r2SCAN meta-GGA gives Ni13Al2 (space group P-1) an electronic DOS at the Fermi energy of 0.99 per eV per atom. r2SCAN meta-GGA gives TiRhIr2 (space group P4/mmm) an electronic DOS at the Fermi energy of 0.69 per eV per atom. r2SCAN meta-GGA predicts that Nb2Mo8Ga (space group C2/m) has an electronic DOS at the Fermi energy of 0.64 per eV per atom. r2SCAN meta-GGA gives tetragonal Ca-Pd-Al compound CaPd4Al8 (space group I4/mmm, tetragonal) an electronic DOS at the Fermi energy of 0.26 per eV per atom.